Calculations on tetragonal RuTa2Ge2 (P4/mbm, No. 127) with r²SCAN yield a formation energy of -0.2 eV/atom.

Calculations on rhombohedral Co4FeSi2 (R-3m, No. 166) with PET-OMat-S (machine-learned potential) yield a wavenumber of the lowest-lying optical phonon at the Brillouin zone centre (negative if imaginary) of 154.4 1/cm.

With MACE-MPA-0 (machine-learned potential), we obtain for Sr2Ca2Sb2S (I4/mmm) a V/N of 33 A^3/atom.

With DFT-LDA, we obtain for tetragonal PdPt5Ta4 (P4/mmm, No. 123) (remark: doubtful: it includes the strain energy of another functional's geometry) a formation energy of -0.6 eV/atom.

With GGA-PBEsol, we obtain for tetragonal VInO4 (I4_1/a, No. 88) (+4.5% shear strain between [100] and [001]) a strain energy of 2.074 meV atom⁻¹ and a shear stress of 1.348 GPa.

Calculations on Cd3CaO4 (Cmmm) (+1% biaxial strain in the (001) plane) with MS-B86bl yield a V/N of 14 A^3/atom.

Calculations on orthorhombic Au5PtMnFe (Pmm2, No. 25) with SOGGA yield a formation energy of 0.0 eV/atom.

Calculations on tetragonal CSe2 (P4_2/mnm, No. 136) (at 0.5 GPa) with r2SCAN+D4 yield a V/N of 29 A^3/atom.

Calculations on tetragonal NbZr2Si2 (P4/mbm, No. 127) (-1.2% uniaxial strain along [110]) with r²SCAN yield a D(E) averaged from about 0.2 eV below to about 0.2 eV above EF of 0.386 states/eV per atom, a strain energy of 2.243 meV atom⁻¹ and an axial stress under uniaxial loading (tensile positive) of -3.233 GPa.

Calculations on monoclinic GeCl2Br2 (C2/c, No. 15) (at 4.5 GPa) with HSE06+D3 yield a d_max from Cl to its first coordination shell of 2.110 Å and a relative change in volume ΔV/V0 of -29.62 %.

With DFT-LDA, we obtain for orthorhombic In4PdCa (Cmcm, No. 63) (remark: doubtful: it includes the strain energy of another functional's geometry) a formation energy of -0.5 eV/atom.

With DFT-LDA, we obtain for rhombohedral ordered VSe1.5Te0.5 (R3m, No. 160) (on the lattice of Mo2Se3Te) a D(E) averaged from about 0.2 eV below to about 0.2 eV above EF of 0.463 states/eV per atom, a spin polarization near EF of -44.08 % and a largest on-site spin moment of 0.957 Bohr magnetons.

With r²SCAN, we obtain for monoclinic AlGa5As2Sb4 (C2, No. 5) an average As-site bond length (4 nearest neighbors) of 2.486 Å.

With PET-OMat-S (machine-learned potential), we obtain for tetragonal CuNiCo2 (P4mm, No. 99) (remark: without LO-TO splitting) a highest optical phonon frequency at Γ of 272 1/cm.

Calculations on orthorhombic ordered In0.2Ga0.8P0.4Sb0.6 (Imm2, No. 44) with PET-MAD-S 1.6 (machine-learned potential) yield a wavenumber of the lowest-lying optical phonon at the Brillouin zone centre (negative if imaginary) of 44.94 1/cm.

With GGA-PBEsol, we obtain for tetragonal Ni2UP2 (P4/nmm, No. 129) a mass per unit volume of 10.04 g cm⁻³, an average nearest-neighbor distance ⟨dNN⟩ of 2.379 Å, a unit-cell parameter a of 3.971 Å and an average Ni-site bond length (first coordination sphere) of 2.256 Å.